First-principles data

With PBEsol, we obtain for Pd1 S1 Se1 (P21/c) a shortest interatomic contact of 2.081 Å.

With PBEsol, we obtain for the (10-11) trigonal Te surface (t_film = 5.3 Å) (remark: doubtful) a shortest interatomic contact of 2.600 Å.

With PBE, we obtain for Co2 Ir1 Ni1 (P21/m) a shortest interatomic contact of 2.441 Å.

Calculations on Ge1 Pt1 Ru1 Si1 (P21) with r2SCAN yield a shortest interatomic contact of 2.522 Å.

With PBEsol, we obtain for ordered Hf0.4Zr0.6N (C2/m) a shortest interatomic contact of 2.233 Å.

Calculations on Hf5 N6 Zr1 (C2/m) with r2SCAN yield a shortest interatomic contact of 2.223 Å.

Calculations on Ag1 Co2 Cu2 (C2/m) with PBEsol yield a shortest interatomic contact of 2.470 Å.

Calculations on Fe2 Ni3 (C2/m) with PBE yield a shortest interatomic contact of 2.495 Å.